Within HSE06 on r²SCAN geometries, an O atom (bonded to 1 In, 1 Ga and 1 Zn at 1.82 to 2.11 Å) in amorphous InGaZnO$_4$ (a-InGaZnO$_4$) (defect-free, melt-quenched sample 7) (remark: such values missed their lab check; a learned potential made the glass) is found to have a quadrupole coupling C_Q of ¹⁷O of 3.66 MHz.